{"compound": "Ni₃SnN", "space_group": "Pm3̄m", "system": "-3% (111) biaxial strain", "method": "PBEsol", "lowest zone-center optical phonon frequency (negative if imaginary) [cm-1]": -86.42}
{"compound": "Y2Mn2FeCoGe4", "space_group": "C222", "method": "PBEsol", "lowest zone-center optical phonon frequency (negative if imaginary) [cm-1]": 71.84}